Calculated properties

rev-vdW-DF2 gives the reaction SiH3N(CH3)2* → SiH2N(CH3)2* + H* on Si-terminated NbSi2(10-12) precovered with 7.8 CH3 per nm² (1.53 nm² cell) (remark: the surface itself rearranges; may include a further rebuilding of the surface; getting through the layer probably has a higher barrier) a Si-H bond length in the transition state (breaking bond) of 2.27 Å, an imaginary frequency of the transition state (magnitude, rigid slab) of 401 1/cm, a Q_ads^TS (Bader, net) of -0.63 e and an E_ZPE(TS) − E_ZPE(IS) of -0.05 eV. r²SCAN+rVV10 gives a surface Ni atom (bonded to H and 4 Si, and to Si of the adsorbate; 0.2 Å above the adsorbate-free surface's top heavy atom) beside intact adsorbed SiH2(NEt2)2 on clean (010)-oriented NiSi surface (Pnma convention, b shorter than a and c) (adsorbate coverage of 0.44 per nm²) (remark: the thin slab distorts; the surface is metastable, as it has a lower form) a length of the Ni–H bond of 1.59 Å, a shortest Ni–Si bond length of 2.24 Å, a longest Ni–Si bond of 2.39 Å and a r(Ni_surf–Si_ads) of 2.23 Å. RPBE gives C diffusion along the coincidence interface of Cu(111) with N-terminated WC-type TaN(0001) (matched at 4:3 surface cells, rotated by 30°, TaN strained by -0.6% and -0.6%) (remark: the same calculation in r2SCAN missed its lab check; an idealized interface) a substitutional carbon energy relative to the most stable carbon state there of 0.00 eV and an interstitial C energy relative to the most stable C site there of 0.23 eV. r²SCAN-D4//ωB97X-D3(BJ) gives the gas-phase dissociation Cr(CO)5(N2) → Cr(CO)5 + N2 (remark: not checked against measurements) a ΔE_diss(0 K) of 1.02 eV. HSE06 ΔSCF on r²SCAN+rVV10 geometries gives a C atom (in C4H10AlO; bonded to 3 H and C; one of 2 alike) of reacted AlMe2(OiPr) (split into C4H10AlO (on Hf and O) and CH3 (on Hf)) on clean m-HfO2(001) (adsorbate coverage of 0.95 per nm²) (remark: its lab check passed, but had no case like this; the surface is metastable, as it has a lower form; other products may be lower) a binding energy Eb of the carbon 1s level with respect to the vacuum level of the surface without adsorbates (calibrated to one measured line) of 290.31 eV. LAK on r²SCAN geometries predicts that an O atom (bonded to 1 In and 2 Ga; 3.04 Å from the defect) at an O vacancy (charge 0; the missing O was bonded to 3 Ga; nearest metals Ga at 1.4 Å, Ga at 1.9 Å, Ga at 2.3 Å, In at 3.4 Å and Ga at 3.7 Å) in amorphous InGaO_x (In/Ga = 1/1) (remark: such values missed their lab check; a learned potential made the glass) has an electric quadrupole coupling constant C_Q of the O-17 nucleus of 4.57 MHz. r²SCAN+rVV10//rev-vdW-DF2 predicts that the reaction Ru(chd)(CO)3* → Ru(CO)3* + chd* on Al-terminated RuAl(100) precovered with 22.3 Ru per nm² (1.61 nm² cell, chd: 1,3-cyclohexadiene) (remark: the same calculation in rev-vdW-DF2 missed its lab check on clean surfaces' barriers; the barrier may be too high, as the path starts above the reactants' lowest state; may include the slab's own magnetism; the program warned about an electronic state; the search may have missed a lower arrangement of the layer) has a transition-state energy referenced to the vapour-phase reactant of -5.09 eV. ωB97M-V/SMD//B3LYP-D4 gives the cleavage of the Si–O bond by H3PO4 in water for the Si(OH)3-OSiH3 cluster model of SiO2 (1 explicit waters beyond the reactants, c(etchant) = 1 mol/L, associative) (remark: this method missed its lab check) an Eel(reactant complex) − Eel(separated reactants) of -46.7 kJ/mol, an Eel(TS1, Si-O formation) − Eel(separated reactants) of -23.0 kJ/mol, an electronic energy of INT1 (adduct) relative to the isolated reactants of -24.9 kJ/mol, a relative electronic energy of TS2 (H transfer, separated reactants as zero) of 7.7 kJ/mol, an electronic energy of the adduct intermediate IM2 with respect to the separated reactants of -11.9 kJ/mol and an electronic energy of the silicon–oxygen bond cleavage transition state (TS3) referenced to the infinitely separated reactants of -5.7 kJ/mol. HISS gives an Al vacancy near the interface of pseudomorphic Al0.5Ga0.5N on GaN(0001) (1.6 Å from interface 1 toward the Al0.5Ga0.5N interior, Ga-face ((0001)) GaN abutting Al0.5Ga0.5N, 4 N neighbour shell) (remark: one site in one model; the same calculation in HSE06 missed its lab check) a 0/-1 CTL relative to the GaN VBM of 1.66 eV, a -1/-2 CTL relative to the GaN VBM of 2.18 eV and a -2/-3 CTL relative to the GaN VBM of 2.62 eV. LAK ΔSCF on r²SCAN geometries gives a metal with a share of the trapped electrons at interstitial H (charge -1; with two electrons trapped on metals) in amorphous oxide with a metal composition of In:Ga:Zn = 1:3:2 (remark: not checked against measurements; a learned potential made the glass; without the cell's charged background, about 0.2 eV higher per unit of positive charge; some sites include a lasting rearrangement of the glass; most sites are probably less stable than at charge +1) an average Ga 2p binding energy shift for 20 sites occupied by Ga, with respect to the Ga average in the defect-free film of -0.47 eV, a lowest shift in Ga 2p core-electron binding energy (ΔCEBE) among 20 gallium sites, measured from the gallium mean in the defect-free film of -0.99 eV, a shift in Ga 2p core-electron binding energy (ΔCEBE) from the Ga average of the film without defects, maximum of 20 gallium sites of 0.05 eV, an average Zn 2p binding energy shift for 6 sites occupied by Zn, with respect to the Zn average in the defect-free film of -0.13 eV, a lowest shift in Zn 2p core-electron binding energy (ΔCEBE) among 6 zinc sites, measured from the zinc mean in the defect-free film of -0.50 eV and a shift in Zn 2p core-electron binding energy (ΔCEBE) from the Zn average of the film without defects, maximum of 6 zinc sites of 0.13 eV. PBEsol ΔSCF on r²SCAN+rVV10 geometries predicts that a C atom (in C10H10Ni; bonded to H, 2 C and Ni; one of 8 alike) of reacted NiCp2 (turned into C11H13Ni (with CH3 from the slab, on Si)) on low-cristobalite SiO2 (101) facet carrying trimethylsilyloxy groups at 2.4/nm² and OH at 2.4/nm² (adsorbate coverage of 0.61 per nm²) (remark: not checked against measurements; one of several forms of this termination; other products may be lower) has a C 1s CLS relative to C coordinated to 4 H in an isolated CH4 molecule of -1.88 eV. r²SCAN on HSE06 geometries predicts that Cr incorporated on the Sn sublattice (CrSn) in rutile SnO2 (P4_2/mnm, No. 136) (charge -1, spin 3/2, about D2h symmetry, nucleus: Sn with 6 O at 2.04 to 2.09 Å, 3.15 Å from the atom with the most spin, mean of 2 alike) (remark: the isotropic part lacks core polarization) has an a_iso(¹¹⁹Sn) of -156 MHz and an axial component b of the tin-119 hyperfine tensor (A∥ = A_iso + 2b) of -1.95 MHz. rev-vdW-DF2 gives Cp–SiI bond breaking, cyclo[CH(SiI)CHCHCHCH]* → (Cp)* + SiI*, on Mo/Si-terminated tetragonal MoSi2 (110) (remark: this method missed its lab check; the saddle has no imaginary mode on a rigid slab; the barrier may be too low, as DFT didn't follow the whole path; a much lower path may exist) an energy barrier for the surface reaction from the adsorbed initial state of 1.25 eV. r²SCAN+rVV10 gives zinc blende Al0.75Sc0.25N with Hf on 4.17% of the cation sites and C on 4.17% of the anion sites (stress-free, one quasi-random Al34Sc12Hf2C2N46 cell) a Bader charge of Al (average) of 2.48 e, a Bader charge of Sc (average) of 1.87 e, a Bader charge of Hf (average) of 2.16 e, a Bader charge of N (average) of -2.30 e and a Bader charge of C (average) of -2.67 e. ωB97X-D3(BJ) gives an intermediate in the gas-phase formation of Al(C2H5)2F and Zn(C2H5)F from Al(C2H5)F2 and Zn(C2H5)2 via ligand exchange (in the singlet state, with the new bonds and those yet to be cleaved) an entropy relative to the separated reactants at 298 K and 1 bar of -193.1 J/(mol K) and a Hirshfeld group charge Q of the atoms originating from the first reactant of -0.24 e. r²SCAN+rVV10 gives the band of the antisymmetric N-H stretch of hydrogen-bonded NH2 bonded to Si (2 modes per cell) at the reacting site before the step N-H* + SiMe3(NMe2) → N-SiMe3* + HNMe2 on (10-10) surface of β-Si3N4 bearing 4.5 NH2 and 4.5 NH per square nanometer (in-plane cell area of 1.3 nm²) (remark: such values missed their lab check in r2SCAN+rVV10; rough for a hydrogen-bonded group) a ν_anh (Morse estimate) of 3372 1/cm. RPBE//rev-vdW-DF2 predicts that the dissociation of adsorbed CoH(PF3)4 into adsorbed Co(PF3)4 and H on Co(0001) (remark: it probably has a faster way to split; the reactant is unbound in this method, so this means little) has an energy barrier for the surface reaction from the adsorbed initial state of 0.99 eV. HSE06 hybrid DFT gives a regular O atom near the interface of Si4O5N2 on Si(001) (0.6 Å into the Si from interface 2, total charge +1, reaction: H in a bond of the channel → H on the interface's O) (remark: one path at one site in one model; an end point may not be fully relaxed; the path dips below its end; the reactants have a lower arrangement; not checked against measurements) an energy change of the reaction (products minus reactants) of 0.07 eV. harmonic transition-state theory on optB88-vdW//rev-vdW-DF2 predicts that the reaction Ni(tmeda)Cl2* + Al(N(CH3)2)2* → Ni(tmeda)Cl* + Al(N(CH3)2)2Cl* on Al-terminated Ni2Al3(10-11) (tmeda: tetramethylethylenediamine) (remark: the same calculation in rev-vdW-DF2 missed its lab check on barriers) has a log10 of the forward rate constant in s⁻¹ at 200 °C, per site at unit coverages of 9.6, a log10 of the forward rate constant in s⁻¹ at 300 °C, per site at unit coverages of 10.4, a log10 of the forward rate constant in s⁻¹ at 400 °C, per site at unit coverages of 11.0 and a base-10 logarithm of the per-site reverse rate constant in s⁻¹ at 300 °C and unit coverages of 1.8. harmonic transition-state theory on r²SCAN+rVV10//rev-vdW-DF2 gives the reaction Co(Me-amd)2* → Co(Me-amd)* + Me-amd* on Si-terminated CoSi2(111) precovered with 6.1 Co per nm² (1.49 nm² cell, Me-amd: N,N'-dimethylacetamidinate) (remark: the same calculation in rev-vdW-DF2 missed its lab check on clean surfaces' barriers; may include the slab's own magnetism; the barrier may be too high, as the path starts above the reactants' lowest state; DFT didn't follow the whole path; may be too fast, as any rise to the separated fragments isn't counted; may be bound too weakly, as this method favours another spin) a log10 k_fwd (s⁻¹) at 200 °C of 10.4, a log10 k_fwd (s⁻¹) at 300 °C of 11.0 and a log10 k_fwd (s⁻¹) at 400 °C of 11.4. DD-PBE0 on r²SCAN geometries predicts that an extra Co atom in amorphous Y2O3 (mean over cells' lowest sites) (remark: not checked against measurements; a learned potential made the glass; charge or spin leaves the guest in some cells) has a transition level ε(−1/0) measured from the VBM of 4.77 eV. binary-encounter-Bethe (BEB) theory on G0W0 levels//ωB97X-D3(BJ) predicts that gaseous AlH3(NHMe2) (name: (dimethylamine)trihydridoaluminium) (remark: not checked against measurements) has a total EI cross section (12 eV) of 0.779 Å², a total EI cross section (15 eV) of 2.30 Å², a total EI cross section (20 eV) of 5.34 Å², a total EI cross section (30 eV) of 9.51 Å², a total EI cross section (50 eV) of 12.5 Å² and a total EI cross section (70 eV) of 12.9 Å². harmonic transition-state theory on RPBE//rev-vdW-DF2 predicts that the reaction HfCp(NH)Cl3* → Hf(HCl)CpNCl2* on Hf/N-terminated HfN(100) (remark: an adsorbate's ring lies on the surface, and has nearly left its metal; probably too high; no saddle, and the path may rise further) has a 300 °C reverse rate constant, log10(k/s⁻¹) of 13.1. r2SCAN meta-GGA gives the C–vacancy complex (C_i–V_Al) in Al3Lu (Pm-3m, No. 221) a point-defect relaxation volume from a 216-site supercell calculation of 9.9 Å³, a distance from the point-defect atom to the closest aluminum atom of 1.98 Å, a distance from the C defect atom to the center of the vacant site of 2.21 Å and a Bader charge on the C point-defect atom of -2.86 e. r2SCAN meta-GGA gives a Si dangling bond back-bonded to three C atoms near the Al2O3/4H-SiC(0001) interface (0.8 Å into the 4H-SiC from interface 1, the Si face, (0001), of 4H-SiC against Al2O3, total charge 0, reaction: Si• + HCl → Si-Cl + H) (remark: one path at one site in one model; the start was held apart, and is no minimum; not checked against measurements) an EIS − E(DB⁰) − E(HCl, gas) of 0.96 eV. ωB97M-V/SMD//B3LYP-D4 predicts that the scission by HF(aq) with HCl(aq) of the Si–N bond in the Si(NH2)2(OH)-N(SiH3)2 cluster model of SiN_x (associative route in 1 M pre-associated etchant with 3 extra explicit solvent waters) (remark: this method missed its lab check) has a ΔG of adduct intermediate IM4 with respect to the separate reactants at 25 °C of -73.8 kJ/mol, a relative Gibbs energy of TS5 (H transfer, 25 °C, separated reactants = 0) of -47.5 kJ/mol, a relative Gibbs energy of intermediate 5 (adduct, 25 °C, separated reactants = 0) of -106.6 kJ/mol, a free-energy change at 25 °C on going from the separated reactants to the sixth transition state (cleavage of the Si-N bond) of -89.8 kJ/mol and a G_rel of the product complex (25 °C, reference: infinitely separated reactants) of -140.3 kJ/mol. RPBE on r²SCAN geometries predicts that one impact of a neutral 25 eV Ar atom on Si(111), with one H on each top Si atom, after 5.2 exchanges per nm² of H for F (incident along the normal, aimed at a point 0.1 Å from the highest Si atom, on a line that passes 0.10 Å from H 1.5 Å above the top and 0.10 Å from Si at the top, slab at 0 K) (remark: not checked against measurements; one trajectory, not a mean) has a lasting change in total energy on going from the undisturbed target and free incident particle to the relaxed target plus any departed particles at rest of 8.23 eV. HISS predicts that C on O's site with added H near the interface of amorphous Al2O3 on bixbyite In2O3(001) (2.5 Å into the bixbyite In2O3 from interface 1) (remark: one site in one model; a metastable level in HSE06; the passivant doesn't stay bonded at the defect; includes a wider rearrangement of the stack; an unsure charge correction; its depth differs with its charge; the same calculation in HSE06 missed its lab check) has a (+7/+5) charge-transition level measured from the valence-band top of bixbyite In2O3 of 3.47 eV. ωB97M-V//ωB97X-D3(BJ) predicts that the gas-phase dissociation PtCp2⁻ (rearranged) → PtCp + Cp⁻ (remark: not checked against measurements) has a ΔE of dissociation at 0 K of 2.80 eV. RPBE//rev-vdW-DF2 predicts that CHCHCHC adsorbed on N-precovered Ir(111) with 3.9 N atoms per nm² (in-plane cell area 1.03 nm²) (remark: the same calculation in rev-vdW-DF2 missed its lab check on clean surfaces) has a formation energy with CH4(g) and H2(g) as reference states of 5.90 eV and a ΔΔE_ads vs. clean surface (positive = weaker binding) of 0.87 eV. r²SCAN + transition-state theory with a kT/h prefactor gives the oxygen vacancy (V_O) close to the interface of arsenic-terminated In0.5Ga0.5As(001) with Al2O3 (1.8 Å into the amorphous Al2O3 from interface 1, the upper As-terminated (001) face of In0.5Ga0.5As against Al2O3, total charge +2, reaction: H in the O vacancy + H on a nearby anion → the vacancy + H2) (remark: one path at one site in one model; the H2 is bound to the site; the reactants have a lower arrangement; not checked against measurements) a log10 kf (kf in s⁻¹, ZPE-corrected) at 125 °C of 7.3 and a log10 kf (kf in s⁻¹, ZPE-corrected) at 400 °C of 9.8. PBE0-D3(BJ)//ωB97X-D3(BJ) gives the gas-phase dissociation CoFCl(tmeda) → CoCl(tmeda) + F (tmeda: tetramethylethylenediamine) (remark: not checked against measurements) a ΔE_diss(0 K) of 5.12 eV.